Calculated properties

LiSrAs [P4/nmm] by DD-r²SCANH => theoretical bandgap energy 1.65 eV
CdGeN₂ [I4̄2d] by PBEsol => theoretical bandgap energy 0.82 eV